When the (100) surface of NaAg2AsO4 in I-42m (12.3 Å film) is calculated with MACE-MPA-0 (machine-learned potential), the surface energy is 0.64 J m-2.
We ran r²SCAN on W3Cr2 in No. 123 and found that its computed bandgap energy is 0.00 eV.
When the VRuAg2 (101) surface in No. 129 (8.6-Å-thick slab) is calculated with PBEsol, the surface energy is 2.01 J m-2.
When the PtCu3Zn (100) surface in No. 12 (8.2-Å-thick slab) is calculated with HSEsol, the electron work function is 4.34 eV.
We ran HSE06 on a neutral Ba-site vacancy (VBa) (12-fold site) in Ba4Nb3O10 in No. 139 (34 atoms per supercell, pure elements as reference) (remark: doubtful: it includes the strain energy of another functional's geometry) and found that its defect formation enthalpy ΔH_f is 2.35 eV.
We ran HSE06 on La2Pt8NiPd in No. 187 and found that its polycrystalline transverse sound velocity is 2.206 km/s and its elastic Debye temperature θ_D is 280.2 K.
We ran LDA on a (100)-oriented film of NiAl2 (approximately 13 Å thick, {111} in cubic notation) (remark: doubtful) and found that its density of states within about 0.2 eV of the Fermi energy is 0.550 states/eV per atom.
When a nanosheet of YSiTe3 in No. 162 (2-layer stack) is calculated with v2-sregTM, the E_vac − E_CBM is 4.75 eV.
When the Si3Ge2Sn (100) surface in No. 119 (film thickness: 6.0 Å, termination: H) is calculated with PBEsol, the E_vac − E_CBM is 3.52 eV.
We ran PET-OMAD-S (machine-learned potential) on SrCaMg8Ge6 in No. 139 and found that its formation energy is -0.39 eV/atom.
When the CsRhSe2 (11-20) surface in No. 164 (11.6-Å-thick slab) is calculated with rev-vdW-DF2, the computed minimum direct band gap is 0.332 eV.
When a neutral Ti vacancy in TiMn2 in Fd-3m (24-atom cell) is calculated with r²SCAN (remark: doubtful), the mean radial shift ⟨Δr⟩ of the defect's first neighbours (negative if inward) is -0.033 angstrom and the maximum atomic displacement in the host lattice is 0.053 angstrom.
We ran HISS on Co incorporated on the Ir sublattice (CoIr) in Ti6IrPd in No. 200 (1 in every 4 substituted) and found that its density of states within about 0.4 eV of the Fermi energy is 0.852 states/eV per atom.
When HfZr2TiO8 in No. 21 is calculated with PBEsol, the computed bandgap energy is 3.04 eV.
We ran MACE-MPA-0 (machine-learned potential) on Tl substituting for Sn (next to 2 Ge, 1 Si and 1 Sn) in Sn3Ge3Si2 in Pm (1 in 12) and found that its energy of substitution is 0.86 eV.
We ran EAM (force field) on Ag4Cu5 in No. 12 and found that its incompressibility is 119 GPa.